1. elemental rhodium (Fm-3m, cubic), interstitial N at the intrinsic stacking fault on (111): PBEsol on r2SCAN geometries (remark: not checked against measurements) segregation energy at the lowest-energy site in the fault (negative = bound) 0.132 eV, segregation energy at the lowest-energy site near the fault (negative = bound) 0.002 eV
2. one iodine atom incorporated on the tantalum sublattice of TaSi2 at 0.8 Å below the silicon-terminated (10-12) face, I moves off-site on relaxation: rev-vdW-DF2 (remark: this method missed its lab check on pure metals; a host atom moved far off its site; reference state: metastable, as a structure with a displaced host atom lies lower) energy change on moving the impurity to this site from an equivalent site 4.2 Å below the surface -5.79 eV
3. indium monophosphide (F-43m, cubic), O on P's site at the antiphase boundary on (110), after a lateral shift from the ideal structure, charge state +1: r²SCAN (remark: not checked against measurements; the reference site may not be converged) ΔE_seg (site adjacent to the fault plane, nearest position, negative = segregation favored) 0.283 eV, segregation energy at the lowest-energy site near the fault (negative = bound) -0.284 eV
4. AlN (F-43m), Sn on N's site at the intrinsic stacking fault on (111), charge -1: PBEsol on rescaled r2SCAN geometries (VASP) (remark: not checked against measurements; uncertain by about 0.02 eV from the potential step across the fault) dopant segregation energy at the site closest to the fault plane, taken from the side of the polar fault with the lower dopant energy, negative values meaning segregation is favored 0.592 eV, minimum segregation energy over sites near the planar fault, for the side of the polar fault on which the defect has the lower energy, negative if bound to the fault 0.171 eV
5. ZnTe (F-43m), Ag on Zn's site at the coherent twin boundary on (111), a rotation twin, charge -1: HSE06 on r2SCAN geometries (remark: not checked against measurements) dopant segregation energy at the site closest to the fault plane, taken from the side of the polar fault with the lower dopant energy, negative values meaning segregation is favored -0.001 eV
6. SiC (F-43m), B on Si's site at the antiphase boundary on (110), after sliding sideways from the ideal structure, charge -1: r²SCAN (remark: not checked against measurements; the reference site may not be converged) ΔE_seg (site adjacent to the fault plane, nearest position, negative = segregation favored) -0.657 eV
7. Si-terminated IrSi(011) slab with one Sn atom substituted for Si in its uppermost atomic plane, indexed with b < a < c: BEEF-vdW on rescaled rev-vdW-DF2 geometries (remark: the same calculation in rev-vdW-DF2 missed its lab check on pure metals; reference state: a whole plane shifted sideways, so it may depend on the slab's size) energy change on moving the impurity to this site from an equivalent site 4.5 Å below the surface -1.48 eV
8. tungsten silicide (I4/mmm, tetragonal), Ta on W's site at the stacking fault on (110), displacement vector 1/4[1-11]: PBEsol on r2SCAN geometries (remark: not checked against measurements) ΔE_seg (site adjacent to the fault plane, nearest position, negative = segregation favored) -0.069 eV, segregation energy at the lowest-energy site near the fault (negative = bound) -0.108 eV
9. molybdenum (Im-3m, cubic), Re on Mo's site at the top of the slip by 1/2[11-1] on (112): RPBE on r2SCAN geometries (remark: not checked against measurements) ΔE_seg (site adjacent to the fault plane, nearest position, negative = segregation favored) -0.182 eV
10. wolfram (Im-3m, cubic), Mg on W's site at the top of the slip by 1/2[11-1] on (112): RPBE on r2SCAN geometries (remark: not checked against measurements) ΔE_seg (site adjacent to the fault plane, nearest position, negative = segregation favored) -0.467 eV
11. elemental ruthenium (P63/mmc, hexagonal), Be on Ru's site at the coherent twin boundary on (10-11): PBEsol on r2SCAN geometries (remark: not checked against measurements) ΔE_seg (smaller-volume site in the fault plane, negative = segregation favored) -0.751 eV
12. substitutional F on the Ni site 0.7 Å below the Ni-terminated δ-Ni2Si(100) surface, fluorine atom shifts off its nominal site on relaxing, crystal axes b < a < c: RPBE on rescaled rev-vdW-DF2 geometries (remark: the same calculation in rev-vdW-DF2 missed its lab check on pure metals) energy change on moving the impurity to this site from an equivalent site 3.8 Å below the surface -3.14 eV
13. C in place of one Co atom 0.9 Å below the Co/Si-terminated CoSi(100) surface, C relaxes off the site: RPBE on rescaled rev-vdW-DF2 geometries (remark: the same calculation in rev-vdW-DF2 missed its lab check on pure metals; reference state: run without spin, though it may be magnetic) energy change on moving the impurity to this site from an equivalent site 4.3 Å below the surface -1.53 eV
14. nickel monoaluminide (Pm-3m, cubic), Ta on Al's site at the antiphase boundary on (112), displacement vector 1/2[11-1]: r²SCAN (remark: not checked against measurements) ΔE_seg (site adjacent to the fault plane, nearest position, negative = segregation favored) -0.330 eV
15. InSb (F-43m), Ca on In's site at the intrinsic stacking fault on (111), charge -1: r2SCAN (VASP) (remark: not checked against measurements; uncertain by about 0.005 eV from the potential step across the fault) dopant segregation energy at the site closest to the fault plane, taken from the side of the polar fault with the lower dopant energy, negative values meaning segregation is favored -0.087 eV
16. iridium (Fm-3m, cubic), Se on Ir's site at the top of the slip by 1/6[11-2] on (111): RPBE on r2SCAN geometries (remark: not checked against measurements) ΔE_seg (site adjacent to the fault plane, nearest position, negative = segregation favored) -0.483 eV
17. scandium trialuminide (Pm-3m, cubic), Co on Al's site at the superlattice intrinsic stacking fault on (111), displacement vector 1/3[-1-12]: RPBE on r2SCAN geometries (remark: not checked against measurements; this method finds another magnetic state) ΔE_seg (site adjacent to the fault plane, nearest position, negative = segregation favored) -0.255 eV
18. Re (P63/mmc), interstitial B at the I2 stacking fault on (0001): r²SCAN (remark: not checked against measurements) segregation energy at the lowest-energy site in the fault (negative = bound) 0.072 eV
19. hafnium metal (P63/mmc, hexagonal), Zr on Hf's site at the I2 stacking fault on (0001): r²SCAN (remark: not checked against measurements) ΔE_seg (site adjacent to the fault plane, nearest position, negative = segregation favored) -0.024 eV
20. copper (Fm-3m, cubic), Ag on Cu's site at the top of the slip by 1/6[11-2] on (111): PBEsol on r2SCAN geometries (remark: not checked against measurements) ΔE_seg (site adjacent to the fault plane, nearest position, negative = segregation favored) -0.068 eV
21. aluminium (Fm-3m, cubic), Bi on Al's site at the top of the slip by 1/6[11-2] on (111): r²SCAN (remark: not checked against measurements) ΔE_seg (site adjacent to the fault plane, nearest position, negative = segregation favored) -0.263 eV, change in fault energy per 1% of sites, estimated for a dilute random solid solution -15.3 mJ/m²
22. moly disilicide (I4/mmm, tetragonal), B on Si's site at the stacking fault on (110), displacement vector 1/4[1-11]: RPBE on r2SCAN geometries (remark: not checked against measurements) ΔE_seg (site adjacent to the fault plane, nearest position, negative = segregation favored) -0.220 eV
23. elemental silicon (Fd-3m, cubic), Al on Si's site at the extrinsic stacking fault on (111), defect charge 0, associated charge carrier included, high-doping limit: r2SCAN (VASP) (remark: not checked against measurements) ΔE_seg (site adjacent to the fault plane, nearest position, negative = segregation favored) -0.084 eV, segregation energy at the lowest-energy site near the fault (negative = bound) -0.087 eV
24. ruthenium monoaluminide (Pm-3m, cubic), Cu on Al's site at the antiphase boundary on (112), 1/2[11-1] translation, with the structure then moved off ideal parallel to the fault plane: RPBE on r2SCAN geometries (remark: not checked against measurements) ΔE_seg (site adjacent to the fault plane, nearest position, negative = segregation favored) -0.719 eV